{"compound": "Si-I", "system": "B in an interstitial position, charge state -1", "method": "r²SCAN", "remark": "rough, as its electronic state depends on the k-points", "nearest-neighbor B–Si distance [Å]": 1.93, "B–Si stretching force constant for the nearest Si atom [eV/Å²]": 12.0, "2nd shortest B-Si interatomic distance around B [Å]": 2.00, "radial B–Si force constant kr (2nd closest neighbouring Si atom) [eV/Å²]": 9.6, "boron–silicon separation for the 3rd to 4th closest neighbouring silicon atoms [Å]": 2.07, "k_stretch(B–Si) for the 3rd–4th nearest Si [eV/Å²]": 5.3}